Q: What does hybrid DFT (HSE06) give for Mg2Sn2GeO8 (C2/m)?
A: The computed widest gap near the Fermi level is 4.115 eV and the computed gap between filled and empty levels is 4.115 eV.

Task: estimate the MACE-MPA-0 (machine-learned potential) result for FeIr3Rh12 (P4/mmm).
Answer: bulk modulus 306 GPa

Task: estimate the r²SCAN+SOC result for ScBiSe (P4/nmm) (remark: doubtful: it includes the strain energy of another functional's geometry).
Answer: formation energy -1.16 eV/atom

Task: estimate the DFT (LDA) result for zirconium-site tantalum (next to 3 Bi, 3 Ga and 2 Zr) in Zr10Ga3Bi3 (P-62m) (dopant: Ta, 10%).
Answer: density of states within about 0.4 eV of the Fermi level 0.674 states/eV per atom

Q: What does DFT (PBEsol) give for Y2CrFe3Co2C2 (Fmmm)?
A: The mean distance from Cr to its 2 nearest neighbours is 1.995 Å.

Task: estimate the hybrid DFT (HSE06) result for a neutral tellurium self-interstitial in K2SnTeO6 (R3) (cell size N_atoms = 30).
Answer: computed widest gap near the Fermi level 2.760 eV and computed gap between filled and empty levels 1.569 eV

Task: estimate the hybrid DFT (HSE06) result for MgHg2ZnS4 (11-20) (R3m) (8.0 Å thick film).
Answer: computed smallest direct gap 2.492 eV

Q: What does r²SCAN+D3(BJ) give for a neutral arsenic vacancy defect (next to 4 In) in In2Al3PAs4 (R3m) (40-atom supercell, referenced to the pure elements) (remark: doubtful)?
A: The formation energy is 2.53 eV.

Task: estimate the DFT (LDA) result for Cd4ZnS4Se (R3m).
Answer: mean electron effective mass 0.08 m_e

Task: estimate the rVV10 result for a 2D sheet of PtS2Cl2 (C2/m) (1-layer slab).
Answer: cleavage energy 0.35 J/m2

Q: What does HISS+SOC give for a 2D sheet of WReS3Se (Cm) (3-layer slab)?
A: The computed band gap is 0.00 eV.

Q: What does PBEsol+DMFT give for FeCoSi (Pnma)?
A: The largest lasting moment of a d shell in the paramagnet is 1.286 μB, the largest instantaneous moment of a d shell is 2.054 μB and the mass enhancement of the quasiparticles is 2.528.

Task: estimate the DFT (PBEsol) result for W9Mo2Si16 (C2) (middle dopant–dopant configuration) (remark: doubtful).
Answer: interaction energy of the pair (negative for attraction) -1.262 eV

Task: estimate the DFT (LDA) result for ScInW2O8 (P-3m1).
Answer: bulk modulus 47 GPa

Task: estimate the hybrid DFT (HSE06) result for scheelite-type lutetium orthovanadate (I41/a).
Answer: lattice constant a 4.970 Å, lattice constant c 11.05 Å, density 7.054 g/cm³, mean distance to the nearest neighbour 1.810 Å and mean distance from V to its 4 nearest neighbours 1.710 Å
Measurements on LuVO4 (zircon type, I41/amd) find a density of 6.23 g/cm³.

Q: What does DFT (LDA) give for the (11-20) surface of NaLi4NBr2 (R-3m) (9.5 Å film)?
A: The electron affinity is 2.58 eV.

Q: What does DFT (r2SCAN) give for B substituting for N (site 4 of 4) in Ta3Nb4N7 (I4/mmm) (7.14% B)?
A: The density of states within about 0.4 eV of the Fermi level is 0.385 states/eV per atom.

Q: What does GAM give for Rb2NiH4 (100) (I4/mmm) (5.9 Å thick film)?
A: The ionization energy is 3.06 eV.

Q: What does r²SCAN+SOC give for antimony-site arsenic (8-fold site) in NaInSb (P1) (substituted fraction x = 1/12)?
A: The computed gap between filled and empty levels is 0.095 eV.

Task: estimate the DFT (r2SCAN) result for SnPt7Al4 (Cm) (middle dopant–dopant configuration) (remark: doubtful: the reference from which the result counts may be unsound).
Answer: interaction energy of the pair (negative for attraction) 0.210 eV

Q: What does PET-OMAD-S (machine-learned potential) give for TiPdAu (I4mm)?
A: The lowest optical phonon at the zone centre (negative if imaginary) is 136.7 cm⁻¹.

Q: What does MS-B86bl give for a neutral selenium vacancy defect (site 2 of 9) in Pt5Se9Te (P3m1) (60-atom supercell, referenced to the pure elements) (remark: doubtful: it includes the strain energy of another functional's geometry)?
A: The formation energy is 1.67 eV.

Q: What does DFT (PBEsol) give for Cu substituting for Co in CoGaGe (P4/nmm) (1 in 8)?
A: The lattice constant a is 3.934 Å, the lattice constant c is 5.467 Å, the mean distance from the doped site to its 12 nearest neighbours is 2.605 Å and the change in volume per atom is 0.987 %.

Task: estimate the DFT (r2SCAN) result for Pt substituting for In (6-fold site) in In3Se4 (R-3m) (1 in 12).
Answer: density of states within about 0.4 eV of the Fermi level 0.144 states/eV per atom